Calculated properties

Crystal & Space group & System & Theory & Remark & Result & lab value \\
\hline
HfSiO & P4/nmm, tetragonal & point defect $\mathrm{Se_{O}}$, 1 in 8 & DFT (LDA) & doubtful: it includes the strain energy of another functional's geometry & substitution energy 5.0 eV & - \\
HfTiCo2Sb2 & R3m & neutral Hf-on-Sb antisite (4-fold site), 24-atom cell & DFT (r2SCAN) & - & total magnetic moment per cell 1 Bohr magnetons; maximum site-projected spin moment 0.192 Bohr magnetons & - \\
zirconium platinum nickel silicide ZrPtNiSi$_2$ & F222, orthorhombic & - & DFT (PBE) & - & density of states within about 0.4 eV of the Fermi energy 0.601 states/eV per atom & - \\
cadmium indium aluminum oxide CdInAlO$_4$ & R3m, rhombohedral & (11-20) surface plane, 5.0 Å film & DFT (PBEsol) & - & VBM depth below vacuum 5.7 eV & - \\
BiSbSeTe2 & - & neutral Te vacancy (site 4 of 4) in a sheet, 20-atom cell & DFT (r2SCAN) & - & calculated maximum gap around the Fermi energy 0.443 eV; calculated occupied-unoccupied gap 0.443 eV & - \\
CuAu-ordered Ga2PAs & P-4m2 & neutral As vacancy, 32-atom cell, from the pure elements & DFT (PBE) & doubtful: it includes the strain energy of another functional's geometry & formation energy 2.5 eV & - \\
Co2PdNi & Pmmm & - & SevenNet-0 (machine-learned potential) & without LO-TO splitting & highest-frequency Γ mode without LO–TO splitting 258 cm^-1 & - \\
zirconium tin sulfide ZrSnS$_4$ & P2/m, monoclinic & - & hybrid DFT (HSE06) & - & calculated energy gap 0.5 eV & - \\
Ca2Be4As3P & P1 & Si substituting for As (site 2 of 3), 1 in 15 & DFT (r2SCAN) & doubtful & substitution energy 2.3 eV & - \\
lithium nickelate & I4$_1$/amd, tetragonal & point defect $\mathrm{Mg_{Li}}$, 1 in 8 & DFT (PBE) & - & cell length a 4.048 Å; cell parameter along the c axis 8.268 Å; average distance from the dopant site to its 4 nearest neighbors 2.034 Å; lattice volume change on a per-atom basis 1.299 % & - \\
SbVC2 & R3m & sheet, 1 layer & PBE+D3(BJ) & - & average nearest-neighbor distance ⟨d$_{NN}$⟩ 2.000 Å; vertical distance between the top and bottom atoms 3.417 Å; cell length a 3.279 Å & - \\
Tl$_3$AsSeS$_2$ & Cm, monoclinic & - & DFT (PBE) & - & volume per atom 30 Å3/atom & - \\
iron & Fm-3m, cubic & - & DFT (PBEsol) & doubtful & cell length a 3.405 Å; mass density 9.393 g/cm3; average nearest-neighbor distance ⟨d$_{NN}$⟩ 2.408 Å; shortest nearest-neighbor distance 2.408 Å & a = 3.591 Å (γ, fcc, 295 K); Fe (cubic): density 7.87 g/cm³ \\
Ga$_2$AlP$_2$As & P3m1, trigonal & - & DFT (r2SCAN) & - & calculated maximum gap around the Fermi energy 1.833 eV; calculated occupied-unoccupied gap 1.833 eV & - \\
anti-NiAs-type niobium mononitride & - & (10-10) surface plane, 5.2 Å film & optB88-vdW & - & density of states within about 0.2 eV of the Fermi energy 0.766 states/eV per atom & - \\
B2 CoAl & Pm-3m & (110) surface, 16.1 Å film & SevenNet-0 (machine-learned potential) & - & specific surface energy 2.0 J/m² & - \\